DFT results

Calculations on YZnNi$_4$ in Cmmm with DFT (r2SCAN) (remark: doubtful: it includes the strain energy of another functional's geometry) yield a heat of formation of -0.37 eV per atom.
Calculations on zinc-blende ZnS in F$\bar{4}$3m with DFT (r2SCAN) yield a density of 4.141 g cm⁻³, an avg. NN distance r$_{NN}$ of 2.333 Å, a lattice parameter a of 5.387 Å and a shortest Zn–X distance (X any atom) of 2.333 Å. In the lab, ZnS (F-43m) shows a density of 4.09 g/cm³ (sphalerite) and a = 5.4 Å (sphalerite).
With SevenNet-l3i5 (machine-learned potential), we obtain for WCrCuAl$_5$ in P4/mmm (remark: without LO-TO splitting) a maximum zone-center phonon frequency (no LO-TO splitting) of 358 cm^-1.
Calculations on SrNi$_3$Si$_4$O$_{12}$ in C2 with PBE+U yield an atomic volume of 11.4 A^3/atom.